First-principles data

Compound  Space group  Case  Functional  Remark  Result  measured
TiMoAl4  No. 38  neutral Ti vacancy (V_Ti), -1% biaxial strain in the (010) plane of the ordered structure, 36-atom supercell  AM05  -  D(E) averaged from about 0.4 eV below to about 0.4 eV above EF 0.608 states/eV per atom  -
Au4Pd2InBi  No. 123  -  GGA-PBEsol  -  D(E) averaged from about 0.4 eV below to about 0.4 eV above EF 0.407 states/eV per atom; mixing energy relative to Au2PdIn and Au2PdBi in the P4/mmm structure 17.91 meV per atom  -
CuC2N2S2  No. 2  -  PBE+D3(BJ)  -  D(E) averaged from about 0.4 eV below to about 0.4 eV above EF 0.277 states/eV per atom  -
Fe3Sn  P63/mmc  -  GGA-PBEsol  -  D(E) averaged from about 0.4 eV below to about 0.4 eV above EF 0.760 states/eV per atom; DOS spin polarization near EF -22.24 %; largest local magnetic moment (spin contribution) 2.209 μ_B  ordered moment 2.27 μB (D0_19, for Fe, 77 K)
VSnSe4  -  2D sheet  GGA-PBEsol  doubtful: the average over energy may be far from the value at the Fermi level itself, and can even change the other way  D(E) averaged from about 0.4 eV below to about 0.4 eV above EF 0.491 states/eV per atom  -
NbS2 (niobium disulfide)  No. 194  Ta substitutional on Nb (Ta_Nb), 1/8 substitution  GFN1-xTB (tight binding)  doubtful: the cells may differ in a second way, such as a distortion that only some of them made, so their differences needn't come from the stated change  D(E) averaged from about 0.4 eV below to about 0.4 eV above EF 0.928 states/eV per atom  -
Ru3PtO8  No. 65  N substitutional on O (N_O) (site 2 of 3), 12.5% N doping  TPSS  doubtful: the average over energy may be far from the value at the Fermi level itself, and can even change the other way  D(E) averaged from about 0.4 eV below to about 0.4 eV above EF 0.527 states/eV per atom  -
Mn3Sn  P63/mmc  Sb substituting for Sn, 1 in 6  GGA-PBE  -  D(E) averaged from about 0.4 eV below to about 0.4 eV above EF 0.983 states/eV per atom; DOS spin polarization near EF 23.72 %; total magnetization of the cell 29.87 μ_B; largest local magnetic moment (spin contribution) 1.679 μ_B  -
LaIrGe3  I4mm  -  r²SCAN  -  D(E) averaged from about 0.4 eV below to about 0.4 eV above EF 0.296 states/eV per atom  -
TaNbC2  C2/m  -  WC  -  D(E) averaged from about 0.4 eV below to about 0.4 eV above EF 0.346 states/eV per atom  -
Hf2NbTi2C5  R3m  B substituting for C (site 2 of 5), 6.67% B  GGA-PBE  -  D(E) averaged from about 0.4 eV below to about 0.4 eV above EF 0.242 states/eV per atom  -
Mg2Cd2SeTe3  Pmmm  -  AM05  -  D(E) averaged from about 0.4 eV below to about 0.4 eV above EF 0.165 states/eV per atom  -